Formula; Space group; Theory; Remark; Formation energy [eV per atom]
tetragonal Al2GaN4Y; #139; r²SCAN; -; -0.95
tetragonal O6Pb2RuTi; #123; LDA; doubtful: it includes the strain energy of another functional's geometry; -1.98
LiTa2O5; Cmcm; LDA; -; -2.76
orthorhombic MgSiN2; Pna21; SevenNet-l3i5 (machine-learned potential); -; -1.21
tetragonal Ag2ClI; #99; MACE-MPA-0+D3(BJ) (machine-learned potential); -; -0.46
hexagonal CdPb4S5; #187; MS2; doubtful: it includes the strain energy of another functional's geometry; -0.39
MgZnO2; Pmn21; PBE; -; -2.05
cubic CoCuMnPb; #216; PBEsol; -; 0.35
TlAlPAs; Pmm2; PET-OMAD-S (machine-learned potential); -; -0.12
rhombohedral MgOs2ScY4; #166; optB88-vdW; doubtful: it includes the strain energy of another functional's geometry; -0.11
monoclinic Ga2In2P3Sb; #8; PET-OMat-S (machine-learned potential); -; -0.22
rhombohedral N7Sc5Y2; #166; PET-MAD-S 1.6 (machine-learned potential); -; -2.11